{"compound": "triclinic C10H12S4", "space_group": "P-1", "method": "r²SCAN+rVV10", "Bader partial charge averaged over C sites [e]": -0.12, "Bader partial charge averaged over H sites [e]": 0.04, "Bader partial charge averaged over S sites [e]": 0.17}
{"compound": "C12H13BN8", "space_group": "P21", "method": "r²SCAN+rVV10", "Bader partial charge averaged over C sites [e]": 0.60, "Bader partial charge averaged over H sites [e]": 0.15, "Bader partial charge averaged over B sites [e]": 2.32, "Bader partial charge averaged over N sites [e]": -1.44}
{"compound": "orthorhombic Hf4O", "space_group": "Cmce", "method": "DFT (r2SCAN)", "Bader partial charge averaged over Hf sites [e]": 0.38, "Bader partial charge averaged over O sites [e]": -1.51}
{"compound": "orthorhombic PbYCuO3", "space_group": "Cmcm", "method": "DFT (r2SCAN)", "Bader partial charge averaged over Pb sites [e]": 1.27, "Bader partial charge averaged over Y sites [e]": 2.22, "Bader partial charge averaged over Cu sites [e]": 0.51, "Bader partial charge averaged over O sites [e]": -1.33}
{"compound": "monoclinic Y4FeAg", "space_group": "C2/c", "method": "DFT (r2SCAN)", "Bader partial charge averaged over Y sites [e]": 1.11, "Bader partial charge averaged over Fe sites [e]": -2.27, "Bader partial charge averaged over Ag sites [e]": -2.17}
{"compound": "HoPdSn", "space_group": "P-62m", "method": "DFT (r2SCAN)", "Bader partial charge averaged over Ho sites [e]": 1.60, "Bader partial charge averaged over Pd sites [e]": -1.31, "Bader partial charge averaged over Sn sites [e]": -0.29}
{"compound": "Sc4SiAsS2", "space_group": "P2/m", "method": "DFT (r2SCAN)", "Bader partial charge averaged over Sc sites [e]": 1.65, "Bader partial charge averaged over Si sites [e]": -1.85, "Bader partial charge averaged over As sites [e]": -1.73, "Bader partial charge averaged over S sites [e]": -1.50}
{"compound": "tetragonal YMg2Cu2", "space_group": "I4/mmm", "method": "DFT (r2SCAN)", "Bader partial charge averaged over Y sites [e]": 1.68, "Bader partial charge averaged over Mg sites [e]": 1.35, "Bader partial charge averaged over Cu sites [e]": -2.19}
{"compound": "skutterudite EuOs4Sb12", "method": "r²SCAN+rVV10", "Bader partial charge averaged over Eu sites [e]": 1.41, "Bader partial charge averaged over Os sites [e]": -0.71, "Bader partial charge averaged over Sb sites [e]": 0.12}
{"compound": "hexagonal Hf6PdSn2", "space_group": "P-62m", "method": "DFT (r2SCAN)", "Bader partial charge averaged over Hf sites [e]": 0.95, "Bader partial charge averaged over Pd sites [e]": -2.30, "Bader partial charge averaged over Sn sites [e]": -1.70}
{"compound": "tetragonal Rh2Pt9Zn", "space_group": "P4/mmm", "method": "DFT (r2SCAN)", "Bader partial charge averaged over Rh sites [e]": 0.28, "Bader partial charge averaged over Pt sites [e]": -0.15, "Bader partial charge averaged over Zn sites [e]": 0.81}
{"compound": "Ag4SbSe4", "space_group": "C2/m", "method": "r²SCAN+rVV10", "Bader partial charge averaged over Ag sites [e]": 0.31, "Bader partial charge averaged over Sb sites [e]": 1.04, "Bader partial charge averaged over Se sites [e]": -0.57}